DFT-LDA run on K₃NaTeSeO₆ (No. 143) (remark: doubtful: it includes the strain energy of another functional's geometry) finished: energy of mixing from K3NaTe2O6 and K3NaSe2O6 in the P-3 structure = 1.942 meV/atom